crystal & case & functional & remark & result \\
\hline
cubic aluminium phosphide & interstitial As atom, using elemental reference phases for the atomic chemical potentials & HSE06 & a lower state may be missing; not checked against measurements & formation energy with Fermi level in mid gap 3.86 eV; most stable charge with Fermi level in mid gap 1 e; formation energy with Fermi level at valence band top (charge +1) 2.72 eV; formation energy with Fermi level at valence band top (charge 0) 4.05 eV; formation energy with Fermi level at valence band top (charge -1) 5.47 eV \\
alpha-quartz silicon dioxide & C-Cu pair (C_O–Cu_i), charge state -1 & r2SCAN & - & Bader charge of Si (one atom 3.4 Å from the defect's centre) 3.14 e; Bader charge of Si (one atom 3.6 Å from the defect's centre) 3.14 e; Bader charge of O (one atom 3.8 Å from the defect's centre) -1.65 e; Bader charge of O (mean over 2 atoms 4.2 Å from the defect's centre) -1.64 e; Bader charge of Si (one atom 4.3 Å from the defect's centre) 3.23 e; Bader charge of O (one atom 4.6 Å from the defect's centre) -1.64 e \\
aqueous conversion of [Zn(C6H6O7)(H2O)3] (octahedral, singlet, ligand bound by 1 alcohol OH and 2 carboxyl O, protonated at carboxyl O and coordinated alcohol O) to [Zn(C6H6O7)(H2O)5] (octahedral, singlet, ligand bound by 1 carboxyl O, protonated at alcohol O and carboxyl O) & balanced by liquid water; ligand, in any protonation state: citrate & PBE0-D3(BJ)/SMD//B3LYP-D4 with no outer waters & not checked against measurements & standard Gibbs energy change at 25 °C 6.4 kJ/mol \\
the reaction Ta(NH3)Br2* → TaBr2* + NH3* on N-terminated ε-TaN(10-11) & - & r2SCAN+rVV10//rev-vdW-DF2 & this method puts whole depositions too far uphill & reaction energy (each species adsorbed separately) -0.39 eV \\
gas-phase reaction W(OEt)6 → WH(OEt)5 + MeCHO & - & ωB97M(2)//PBE0-D3(BJ) & not checked against measurements & reaction enthalpy at 298 K 159.4 kJ/mol \\
a-Si3N4 slab terminated by NH2 (4.3 nm⁻²) and NH (4.3 nm⁻²) & reaction CHO2* + H* → H2 + CO2* at a full inhibitor layer of HCOOH (bound by HCOOH + NH2* → CHO2* + NH3; 4.3 per nm²), surface cell area 1.16 nm² & transition-state theory on rev-vdW-DF2//r2SCAN+rVV10 & r2SCAN+rVV10 missed its lab check on layers' densities and losses; its edge-sharing tetrahedra may be unusually reactive; one patch of a glass that a learned potential made; the slab has a lower form & Arrhenius activation energy of the forward reaction (250 °C) 3.29 eV; log10 of the rate constant of the forward reaction in s⁻¹ (250 °C) -18.1; log10 of the reverse rate constant in s⁻¹ (250 °C) 6.2 \\
gas-phase reaction CoCp(CO) + HOSiH2OSiH2OH → CoH(OSiH2OSiH2OH)Cp(CO) & second reactant: a molecular model of a pair of neighbouring silanols; surface modeled: silica & ωB97X-D3(BJ) & - & Hirshfeld charge on the Co in the product 0.13 e \\
an isolated pair of neutral Rh and Ir atoms & lowest electronic state found, head-on collision, by centre-of-mass energy & scalar-relativistic CCSD(T) & not checked against measurements; lacks spin-orbit coupling, which matters here & distance of closest approach (at 1 eV) 1.793 Å; distance of closest approach (at 3 eV) 1.726 Å; distance of closest approach (at 10 eV) 1.593 Å; distance of closest approach (at 30 eV) 1.409 Å; distance of closest approach (at 100 eV) 1.178 Å \\